DFT results

In2 O6 Sn1 Zn1 (R3, rhombohedral) (temperature: 300) was studied in Boltzmann equation in the hybrid HSE06, where its mean lattice thermal conductivity at 300 K by the Boltzmann equation in HSE06 equals 6.77 W/(m K), its lattice thermal conductivity in HSE06 at 300 K in the worst direction equals 5.90 W/(m K), its ratio of the lattice thermal conductivity in HSE06 at 300 K in the best direction to that in the worst equals 1.22, its mean width of the phonons, as a share of their frequency, in HSE06 at 300 K equals 2.4 % and its share of the lattice thermal conductivity that is tunnelling between modes at 300 K by the Boltzmann equation in HSE06 equals 5.09 %.